DFT results

Crystal  Symmetry  Theory  Bulk modulus [GPa]
Co1 Te1 Y3  P21/m  PBEsol  64
W2MoS4Te2  Cm  PET-OMat-S+D3(BJ) (machine-learned potential)  54
Pd8 Ta1  I4/mmm  PBEsol  216
Cu1 Mg3 Sr1  P21/m  MACE-MPA-0 (machine-learned potential)  29
ordered ScTe0.5S0.5  P63/mmc  MACE-MPA-0 (machine-learned potential)  76
Ba2CaTaO6  C2/m  SevenNet-l3i5 (machine-learned potential)  106
MgBeGe2P3Sb  P1  r²SCAN  70
B1 C3 Sc4 Ta2  P1  r²SCAN  136
Cl4 H1 Na5  R-3m  PET-OMat-S+D3(BJ) (machine-learned potential)  23
H4 Ni1 Rb2  I4/mmm  GAM  14
Sc4Pd2AuIn  R-3m  MACE-MPA-0 (machine-learned potential)  79
As1 Mo3  Pm-3n  SG4  258
Hf4Zr2TiN7  R3m  PET-OMat-S (machine-learned potential)  244
Cu3 Ni1 Ru2 W2  Fmmm  PET-OMat-S (machine-learned potential)  227
Ti4VIr3  I4/mmm  PBEsol  228
Br1 F3 K2 Pd1  Amm2  SevenNet-l3i5 (machine-learned potential)  17